We ran PBEsol on orthorhombic PbTi₂ (space group Cmcm) and found that its cell volume per atom is 18.5 Å³ per atom.

When Si5C3 (space group Amm2) (at 16 GPa) is calculated with TM, the cell volume per atom is 11.0 Å³ per atom.

When trigonal AgIr₂Sn₂ (space group P3̄m1) is calculated with vdW-DF2, the cell volume per atom is 21.9 Å³ per atom.

We ran MS1 on cubic Au₅Er (space group F4̄3m) and found that its cell volume per atom is 18.8 Å³ per atom.

We ran HSE06 on ZrTiSi (space group I4/mmm) (+2.4% biaxial strain in the (001) plane) and found that its cell volume per atom is 18.0 Å³ per atom.

We ran rVV10 on hexagonal MoNbTe₄ (space group P6̄m2) and found that its cell volume per atom is 27.3 Å³ per atom.

We ran PBEsol on tetragonal strontium hafnate (+1% biaxial strain in the (001) plane) and found that its cell volume per atom is 13.7 Å³ per atom.

When rhombohedral O₆ScY₃ (space group R3̄) is calculated with PBEsol, the cell volume per atom is 13.9 Å³ per atom.